Computed values

compound  space group  case  theory  surface energy [J/m²]
CsGaBr4  Pnma  (001) surface, 10.0 Å film  r2SCAN  0.05